Computed values

We ran r²SCAN on Cr2RhN (space group #160) and found that its states at the Fermi level per eV per atom of its element (Cr 3d) is 0.60, its states at the Fermi level per eV per atom of its element (Rh 4d) is 0.74 and its states at the Fermi level per eV per atom of its element (N 2p) is 0.13.
We ran r²SCAN+rVV10 on Y2AlSb (space group #38) and found that its states at the Fermi level per eV per atom of its element (Y 4d) is 0.79, its states at the Fermi level per eV per atom of its element (Al 3p) is 0.28, its states at the Fermi level per eV per atom of its element (Sb 5s) is 0.006 and its states at the Fermi level per eV per atom of its element (Sb 5p) is 0.086.
We ran r²SCAN+rVV10 on Hg3Tl6SeS2 (space group C2/m) and found that its states at the Fermi level per eV per atom of its element (Hg 5d) is 0.002, its states at the Fermi level per eV per atom of its element (Tl 6s) is 0.061, its states at the Fermi level per eV per atom of its element (Tl 6p) is 0.17, its states at the Fermi level per eV per atom of its element (Se 4p) is 0.13 and its states at the Fermi level per eV per atom of its element (S 3p) is 0.15.
When UCoSn (space group #189) is calculated with r²SCAN, the states at the Fermi level per eV per atom of its element (U 6d) is 0.24, the states at the Fermi level per eV per atom of its element (U 5f) is 0.79, the states at the Fermi level per eV per atom of its element (Co 3d) is 0.30, the states at the Fermi level per eV per atom of its element (Sn 5s) is 0.010 and the states at the Fermi level per eV per atom of its element (Sn 5p) is 0.092.